formula	space group	case	method	remark	result	observed
(010) Pd5Pt surface	C2/m, No. 12	12.4 Å thick	PBEsol	-	density of states within about 0.2 eV of the Fermi energy 2.177 states/eV per atom	-
BiSb5SeTe8	Cm, No. 8	two-dimensional crystal, layer count 1	r2SCAN+rVV10	doubtful	EA 4.2 eV	-
W8Nb3Ta	Cm, No. 8	-	PBEsol	-	longitudinal wave speed cL in a polycrystal 5.160 km s⁻¹; shear sound speed (polycrystalline) 2.720 km s⁻¹; Debye temperature derived from elastic moduli 357.7 K	-
SrAgAl2Si	Imm2	(010) surface, 6.6 Å film	v2-sregTM	-	E_vac − EF 3.7 eV	-
BiCoTlCl6	P312, No. 149	-	r2SCAN+rVV10	doubtful	hole effective mass (harmonic mean over directions) 3.541 m₀	-
Cr2VScO6	R3, No. 146	-	LMBJ	-	largest on-site spin moment 2.719 μB	-
Sn5Ge7	P2, No. 3	silicon-for-germanium substitution (site 4 of 4), site fraction 1/14	optB88-vdW	doubtful: it includes the strain energy of another functional's geometry	ΔE_sub 0.2 eV	-
InCuY4	P21/m, No. 11	strontium-for-yttrium substitution (12-fold site), site fraction 1/16	r2SCAN+SOC	doubtful: it includes the strain energy of another functional's geometry	ΔE_sub 0.5 eV	-
CsCNSe	Pnma, No. 62	-	PBEsol	-	enthalpy of formation -0.3 eV atom⁻¹	-
Al3GaMg2O8	R3m, No. 160	phosphorus-for-oxygen substitution (next to 3 Al and 1 Mg), site fraction 1/32	r²SCAN	-	computed largest Eg near the Fermi energy 1.612 eV; computed occupied-unoccupied gap 0.000 eV	-
ZnMoO4 (zinc molybdenum oxide)	P2/c, No. 13	germanium-for-oxygen substitution (2-fold site), dopant: Ge, 6.25%	PBEsol+DMFT	-	maximum PM-phase persistent d-shell moment 1.791 μB; max. d-shell μ_inst 2.192 μB	-
Al3B2As5	Imm2	(100) surface, 5.6 Å film	r2SCAN+D3(BJ)+SOC	doubtful: it includes the strain energy of another functional's geometry	γ_surf 1.0 J/m^2	-
Al4CuCoTi2	R-3m, No. 166	neutral aluminum monovacancy (8-fold site), 32-atom host supercell, chemical potentials taken from the elemental phases	PBEsol	-	energy of formation -0.7 eV	-
(010) K2HOBr surface	P21/m, No. 11	4.2 Å thick	LDA	-	ionization potential 5.2 eV	-
In4Ga4As7Sb	Pm	neutral Ga vacancy (site 1 of 4), 32-atom cell	r²SCAN	-	average outward displacement of the defect's nearest neighbors -0.280 Å; largest displacement of a host atom 0.321 Å	-
In2Ga2TeS5	Cm	-	rev-vdW-DF2	-	V/N 24 Å³/atom	-
ZrP2O6F2	P-3m1, No. 164	two-dimensional crystal, layer count 1	OFR2	-	ionization potential 7.8 eV	-
CoZr2Ge2	C2/m, No. 12	-	r2SCAN+rVV10	-	V/N 17 Å³/atom	-
Fe2ZnAl	P4/mmm	-	HSE06	-	bulk modulus B0 113 GPa	-
α-plumbic oxide	Pbcn, No. 60	carbon-for-lead substitution, site fraction 1/8	PBEsol	-	computed largest Eg near the Fermi energy 0.230 eV; computed occupied-unoccupied gap 0.000 eV	undoped PbO2 (β, P42/mnm): optical gap = 1.7 eV
Al4RhCoIr	Amm2, No. 38	-	LDA	-	enthalpy of formation -0.8 eV atom⁻¹	-
SnZrMg	-	(001) thin film, around 8 Å in thickness, indices relative to the ordered structure's axes, outermost Sn exchanged for Pb	HISS	-	E_vac − EF 4.3 eV	-
InAlCr2Se6	Cm, No. 8	-	vdW-DF-cx	doubtful: it includes the strain energy of another functional's geometry	formation energy referenced to the Cmc21 phases of CrAlSe3 and CrInSe3 9.605 meV/atom	-
Co6CrMnSc4	C2/m, No. 12	-	PBEsol+DMFT	-	maximum PM-phase persistent d-shell moment 3.464 μB; max. d-shell μ_inst 3.637 μB	-
(10-10) GaCo3Mg2 surface	P63/mmc, No. 194	12.6 Å thick	PBEsol	-	γ_surf 1.8 J/m^2	-
(010) Al2In4Sr3 surface	C2/m, No. 12	7.3 Å thick	vdW-DF	-	density of states within about 0.2 eV of the Fermi energy 0.711 states/eV per atom	-
(100) GaBa surface	I4/mmm, No. 139	11.0 Å thick	rVV10+SOC	-	computed energy gap 0.0 eV	-
Ga2In2S3Te	Pm, No. 6	lead-for-indium substitution (6-fold site), site fraction 1/8	PBEsol	doubtful: it relaxed to a cell whose proportions differ from the given one's by over 8%	ΔE_sub 0.8 eV	-
CuIr9V2	P4/mmm, No. 123	-	r²SCAN	-	density of states within about 0.4 eV of the Fermi energy 0.759 states/eV per atom	-
Ti (titanium)	R-3m, No. 166	(11-20) facet, 7.2 Å thick	HSE06	-	density of states within about 0.2 eV of the Fermi energy 0.556 states/eV per atom	-
InGaAsP	P1	-	HSE06	-	calculated density 4.733 g/cm³; average nearest-neighbor distance 2.447 Å; lattice parameter along the a axis 7.031 Å; cell length b 7.036 Å; c-axis length 12.36 Å; mean bond length at the P site for 4-fold coordination 2.476 Å	-
Cs2UO2Cl4 (caesium uranyl chloride)	C2/m, No. 12	-	N12	-	computed largest Eg near the Fermi energy 2.175 eV; computed occupied-unoccupied gap 2.175 eV	-